monoclinic InCu7O4 (P2/m), uniaxial strain ε = -1.5% along [001] by SevenNet-0+D3(BJ) (machine-learned potential) (remark: doubtful: it relaxed to a cell whose proportions differ from the given one's by over 8%) => strain energy per atom 0.611 meV/atom, uniaxial tensile stress (negative in compression) -0.963 GPa
W2MoS3Se3, isolated sheet, uniaxially strained in-plane by +2.4%, normal to a shortest lattice vector by GFN1-xTB (tight binding) => strain energy per atom 5.129 meV/atom, σ2D (uniaxial, tensile positive) 2.164 N/m
monoclinic ordered Mg0.875Zn0.125O (P2/m), strained +3.6% in shear between [100] and [010] by rigid-ion Morse (force field) => strain energy per atom 3.951 meV/atom, shear component of the stress tensor 3.715 GPa
trigonal In2BSb3 (P-3m1), under biaxial strain of +1% in the (11-20) plane by r2SCAN (remark: doubtful) => strain energy per atom 1.309 meV/atom
zinc-blende ZnS (F-43m), -2.4% biaxial strain in the (001) plane by Stillinger-Weber (force field) => strain energy per atom 7.784 meV/atom, ⟨σ∥⟩ (tension positive) -2.981 GPa
tetragonal ordered In0.25Ga0.25Al0.5N (P-42m), under biaxial strain of +0.5% in the (001) plane by r²SCAN+D3(BJ) => strain energy per atom 0.345 meV/atom, ⟨σ∥⟩ (tension positive) 1.181 GPa
orthorhombic KAuS5 (Ibam), strained +2.4% in shear between [010] and [001] by PBE => strain energy per atom 0.194 meV/atom, shear component of the stress tensor 0.094 GPa
trigonal Sn3S4Se2 (P3m1), (0001) biaxial strain, ε∥ = +3.6%, ε⊥ = 0 by PBE+D3(BJ) => strain energy per atom 24.98 meV/atom, ⟨σ∥⟩ (tension positive) 4.568 GPa